formula; functional; remark; result
Co(0001) with adsorbed BHOC(CH3)(CHC(CH3)(O)); rev-vdW-DF2; this method missed its lab check; formation energy (against BH3(g), H2O(g), CH4(g) and H2(g)) 2.21 eV
Ir(CF3C(O)CC(CF3)O)(CO)2/Ir(211) adsorption system; optB88-vdW//rev-vdW-DF2; "the same calculation in rev-vdW-DF2 missed its lab check; some starts fell apart, so it may be short-lived"; formation energy (against Ir(s), CH4(g), H2O(g), HF(g) and H2(g)) 10.17 eV
adsorbed Mo(CH2CHCHCH2)(CH2CHCHCH) on Mo(110); RPBE//rev-vdW-DF2; the same calculation in rev-vdW-DF2 missed its lab check; formation energy (against Mo(s), CH4(g) and H2(g)) 8.45 eV
SiFCH3 adsorbed on the Si/Ti-terminated Ti5Si3(0001) surface; r²SCAN+rVV10//rev-vdW-DF2; "the same calculation in rev-vdW-DF2 missed its lab check; run without spin, with rev-vdW-DF2's change with spin added; the program warned about an electronic state"; formation energy (against CH4(g), SiH4(g), HF(g) and H2(g)) -2.40 eV